DFT results

crystal  space group  functional  result
tetragonal FePd2Au2  I4/mmm, tetragonal  r²SCAN  largest on-site spin moment (sphere-integrated) 3.42 μ_B
KSrCoCl5  C2/c  r²SCAN+U+rVV10  total magnetic moment per atom 0.38 μ_B/atom
monoclinic TlNiSbS3  P2_1/m, monoclinic  HSE  theoretical direct gap E_g^dir 0.84 eV; bandgap calculated with spin–orbit coupling (SOC) 0.77 eV
monoclinic Pt2Zn3  C2/m, monoclinic  r²SCAN  unscreened free-carrier plasma energy ħω_p 6.87 eV; minimum unscreened plasma energy over polarizations 5.92 eV; lowest-energy plasmon 15.42 eV; −ε_1/ε_2 at 633 nm 0.29; solar energy absorption of an opaque layer 35 %; light transmittance τ_v of a 10 nm layer 31 %